First-principles data

Formula & Space group & System & Method & Remark & Result \\
\hline
4H-carborundum & - & complex of substitutional B on the C site and substitutional B on the C site, 4H polytype, charge -1, spin 1/2, on the quasi-cubic site of C and the quasi-cubic site of C, about Cs symmetry, nucleus: Si with 2 C at 1.87 to 1.88 Å and 2 B at 1.96 Å, 1.96 Å from the atom with the most spin & HSE06 & - & spin density integrated over the atom's Voronoi cell 0.106 electrons; PAW-sphere s spin population of the atom -0.002 electrons; local p-channel spin population (PAW-sphere projection) 0.070 electrons; atomic d spin population ρ$_{d}$ (PAW sphere) 0.015 electrons \\
diamond cubic Si & Fd-3m & In on Si's site next to a vacancy of Si, charge 0, spin 1/2, about C2h symmetry, nucleus: Si with 4 Si at 2.36 to 2.38 Å, 3.93 Å from the atom with the most spin, mean of 2 alike & PBEsol on HSE06 geometries & sensitive to the k-mesh & spin density integrated over the atom's Voronoi cell 0.012 electrons \\
alpha-quartz silicon(IV) oxide & P3$_{2}$21 & complex of a Cu interstitial defect and substitutional C on the Si site, charge 0, spin 1/2, about C2 symmetry, nucleus: Si with 4 O at 1.59 to 1.67 Å, 3.76 Å from the atom with the most spin, mean of 2 alike & HSE06 & - & spin density integrated over the atom's Voronoi cell 0.001 electrons \\
sinoite (disilicon dinitride oxide) & - & H interstitial defect, charge 0, spin 1/2, about Cs symmetry, nucleus: Si with 1 O at 1.62 Å and 3 N at 1.72 to 1.73 Å, 2.87 Å from the atom with the most spin, mean of 2 alike & HSE06 & this charge is never the stable one & spin density integrated over the atom's Voronoi cell -0.001 electrons; local p-channel spin population (PAW-sphere projection) -0.001 electrons \\
monoclinic HfO2 & P21/c & interstitial Co, charge +2, spin 1/2, about Ci symmetry, nucleus: Co with 4 O at 1.87 to 1.89 Å and 2 Hf at 2.53 Å, part of the defect and with the most spin & r2SCAN on HSE06 geometries & - & spin density integrated over the atom's Voronoi cell 1.009 electrons \\